DFT results

compound	symmetry	system	functional	reduction limit against Mg [V]	capacity for Mg of the first step of reduction [mAh/g]	oxidation limit against Mg [V]	capacity for Mg of the first step of oxidation [mAh/g]
orthorhombic MgCoSi	Pnma	metal: Mg, start: crystal	r2SCAN	0.00	0	-0.02	482